Calculated properties

surface step Co(CH$_2$CHCH$_2$)(CO)$_3$(ads) → Co(CO)$_3$(ads) + CH$_2$CHCH$_2$(ads) on Co/Si-terminated CoSi(100) with a preadsorbed N(CH$_3$)$_2$ coverage of 2.6 nm⁻², supercell area of 1.56 nm² / rev-vdW-DF2 (remark: this method missed its lab check on clean surfaces' barriers; the path may rise further; only an estimate, as no saddle converged; further bonds break past the saddle) / transition-state energy referenced to the vapour-phase reactant -1.01 eV
perovskite SrHfO$_3$:Sn (2 Sn_Hf per 8 f.u.), unstressed P21/m structure, one quasi-random configuration, a ≤ b ≤ c in pseudocubic notation / r²SCAN+rVV10 (remark: not checked against measurements) / a-axis length 4.065 Å / lattice parameter b 4.066 Å / lattice parameter c 4.067 Å / volume per f.u. 67.22 Å³ / average M–X–M angle between connected octahedra 158.0 degrees / max. cell-angle deviation from 90° 0.2 degrees
adlayer of Me-amd on Al/Ru-terminated RuAl(110), 1.77 nm² cell, Me-amd: N,N'-dimethylacetamidinate / r²SCAN+rVV10//rev-vdW-DF2 (remark: not checked against measurements; a forced packing, past saturation; the slab's lower magnetic state isn't used) / coverage-dependent average formation energy per adsorbate, θ = 3.9 nm⁻², relative to CH$_4$, NH$_3$ and H$_2$ in the gas phase 3.93 eV
In$_2$O$_3$ with an amorphous structure, O atom (bonded to 4 In; 3.83 Å from the defect) at interstitial H (charge +1; as a hydroxyl; nearest metals In at 2.5 Å, In at 2.6 Å, In at 2.6 Å, In at 3.0 Å and In at 3.4 Å) / r²SCAN (remark: such values missed their lab check; a learned potential made the glass; the sign means little, as η is near 1) / nuclear quadrupole coupling constant C_Q of ¹⁷O -2.48 MHz / quadrupolar asymmetry 0.91
orthorhombic NiSi [Pnma], free-standing 1.11 nm thick (001) film, 16 atomic planes, both surfaces ending in Si 0.59 Å above the adjacent Ni plane as cut, ordered O overlayer adsorbed on the upper surface at a coverage of 5.9 atoms nm⁻² / RPBE on rescaled r²SCAN geometries / Fermi-level DOS normalized per conductor atom 0.362 states/(eV atom)
Br-substituted cubic ZnS (F-43m) ([Br] = 8.0×10²⁰ cm⁻³, 3.12% of S sites), regularly spaced neutral dopants, constrained to the pristine r2SCAN cell, no SO coupling / HSE06 on r²SCAN geometries (remark: this method missed its lab check; the sampled k-points may miss some valleys) / upward shift of the absorption onset energy (pristine host, same electron density, uniform neutralising background) 1.065 eV / optical mass m$_{opt}$ with the donors replaced by host atoms and jellium at the same free-electron count 0.419 m₀ / unscreened plasma energy ħω_p of the undoped host at the same electron density in jellium 1.62 eV
MoF$_6$ adsorbed on Cl-precovered (7.4 nm⁻²) Si-terminated Mo$_3$Si(110), supercell area of 1.35 nm² / rev-vdW-DF2 (remark: this method missed its lab check on clean surfaces; the layer rearranges into a higher form than its reference, and a lower one may exist) / adsorption energy, with more negative values meaning stronger binding -0.81 eV / shift in adsorption energy vs. the clean surface (positive if weaker) 1.16 eV
zinc-blende GaAs [F$\bar{4}$3m], $\mathrm{Cu_{Ga}}$ defect, total magnetic moment 2 μB for q = 0 and 1 μB for q = -1 / DD-r²SCAN (remark: such values missed their lab check) / relaxation energy in charge state 0, from the equilibrium geometry of charge state -1 0.06 eV / Huang–Rhys factor in charge state 0, starting from the geometry of charge state -1 4.0 / effective phonon energy ħΩ in charge state 0, along the 0/-1 configuration coordinate 13 meV / relaxation energy in charge state -1, from the equilibrium geometry of charge state 0 0.07 eV / Huang–Rhys factor in charge state -1, starting from the geometry of charge state 0 4.5 / effective phonon energy ħΩ in charge state -1, along the 0/-1 configuration coordinate 14 meV
cubic Nb [Im$\bar{3}$m], Ta-O pair (Ta on Nb's site and interstitial O), 5.07 Å pair in a 108-site cell, 1 host atom common to both first shells, O–Nb coordination number 6 / r²SCAN / nearest O–Nb separation 2.05 Å
clean (11$\bar{2}$0) surface of GaN, neutral Ca atom on Ga's site, 1.14 nm² supercell / RPBE//r²SCAN+rVV10 (remark: r2SCAN+rVV10 missed its lab check; includes a rearrangement of the surface) / surface segregation energy from the fifth atomic layer (negative if favorable) -2.35 eV
amorphous Ga-Zn-O with Ga:Zn = 1:2, Zn atom (bonded to 5 O; 3.58 Å from the defect) at an O vacancy (charge +2; the missing O was bonded to 1 Ga and 2 Zn; nearest metals Zn at 1.8 Å, Ga at 1.9 Å, Zn at 2.2 Å, Ga at 3.1 Å and Zn at 3.4 Å) / LAK on r²SCAN geometries (remark: such values missed their lab check; a learned potential made the glass; includes a lasting rearrangement of the glass) / ⁶⁷Zn NQCC (C_Q) 11.6 MHz
non-defective Zn–O bond near the interface of amorphous Al$_2$O$_3$ on the ZnO(11$\bar{2}$0) surface, 0.1 Å into the ZnO from interface 1, total charge 0, reaction: Zn-O + H2 → Zn-H + H-O / r²SCAN (remark: one path at one site in one model; the reactants have a lower arrangement; not checked against measurements) / forward barrier height 0.15 eV / energy of reaction (final minus initial state) -0.25 eV
gaseous SiClBrI2, name: bromochlorodiiodosilane / binary-encounter-Bethe (BEB) theory on G0W0 levels//ωB97X-D3(BJ) (remark: this method missed its lab check) / peak value of the total electron ionisation cross-section Q$_{ion}$ 21.2 Å²
monoclinic Ta$_4$Pd$_3$Te$_{16}$ [C2/m], r2SCAN-relaxed structure, b < c < a / HSE06 + Boltzmann transport with a constant mean free path (remark: the same calculation in r2SCAN missed its lab check; without dispersion, so weakly bound layers or chains may lie too far apart; the mean Hall coefficient's sign depends on the scattering that is assumed; may not be converged; so anisotropic that a polycrystal's value can lie far from the mean) / ordinary ⟨R$_H$⟩ (295 K, B → 0, orientation average) 10.1 ×10⁻¹⁰ m³/C
aqueous conversion of [Fe(H3SiO4)(OH)(H2O)4] (octahedral, quintet, ligand bound by 1 O, protonated at O ×3) to [Fe(H3SiO4)(OH)(H2O)3] (square pyramidal, quintet, ligand bound by 1 O, protonated at O ×3), balanced by liquid water; ligand, in any protonation state: silicate / LC-ωPBE-D3(BJ)/SMD//B3LYP-D4 with no outer waters (remark: not checked against measurements) / change in standard Gibbs free energy at 25 °C -12.3 kJ/mol
one H atom on free-standing single-layer 1H-MoS$_2$ with an opposite-face S divacancy of minimal separation / r²SCAN+rVV10 (remark: r2SCAN+rVV10 missed the one such barrier measured; only between two bound sites, not for getting free; leaving the opening costs more) / penetration barrier through the sheet from the landing site 0.35 eV